Computed values

Q: What does r²SCAN give for neutral B at an interstitial site (Bᵢ) in WC-type NbN (under -0.8% of biaxial strain in the (0001) plane, 36-atom cell) (remark: doubtful)?
A: The density of states within about 0.4 eV of the Fermi level is 0.194 states/eV per atom.

Q: What does GGA-PBE give for Fe2GaO4 (Fd-3m)?
A: The density of states within about 0.4 eV of the Fermi level is 0.402 states/eV per atom, the spin polarisation near the Fermi level is -90.00 % and the largest spin moment on one atom is 3.980 μB.

Task: estimate the GGA-PBE result for a Pb substitutional on Li (Pb_Li) (site 2 of 2) in Cd1 Ge2 Li2 Si1 (R3m) (1 in 8).
Answer: density of states within about 0.4 eV of the Fermi level 0.277 states/eV per atom

Q: What does PW91 give for Nb1 Si4 Ti1 (F222)?
A: The density of states within about 0.4 eV of the Fermi level is 0.286 states/eV per atom.

Q: What does LDA give for a Ga substitutional on Sn (Ga_Sn) in Sb2 Se2 Sn1 Te2 (R3̄m) (1 in 4)?
A: The density of states within about 0.4 eV of the Fermi level is 0.402 states/eV per atom.

Task: estimate the optB88-vdW result for HfTa4C5 (C2/m).
Answer: density of states within about 0.4 eV of the Fermi level 0.284 states/eV per atom

Task: estimate the SCAN result for CaF2-type PtAl₂.
Answer: density of states within about 0.4 eV of the Fermi level 0.377 states/eV per atom

Q: What does GGA-PBEsol give for a neutral Au-on-Li antisite (Au_Li) in Au1 Li1 Zn2 (Fm3̄m) (32-atom cell)?
A: The density of states within about 0.4 eV of the Fermi level is 0.257 states/eV per atom.

Q: What does r2SCAN+rVV10 give for Nb2 W1 (P3̄m1) (under +1% of biaxial strain in the (0001) plane ({111} on the underlying cubic axes))?
A: The density of states within about 0.4 eV of the Fermi level is 0.848 states/eV per atom.

Task: estimate the r2SCAN+rVV10 result for Ge3 Mo8 Si3 V2 (C2).
Answer: density of states within about 0.4 eV of the Fermi level 0.589 states/eV per atom

Task: estimate the WC result for ordered Si₀.₅Sn₀.₅ (P3m1).
Answer: density of states within about 0.4 eV of the Fermi level 0.169 states/eV per atom

Task: estimate the vdW-DF result for a neutral native S interstitial (Sᵢ) in Cr2 Fe1 S4 (Fd3̄m) (28-atom cell).
Answer: density of states within about 0.4 eV of the Fermi level 0.560 states/eV per atom, spin polarisation near the Fermi level 47.23 %, net spin moment of the cell 8.164 μB and largest spin moment on one atom 2.854 μB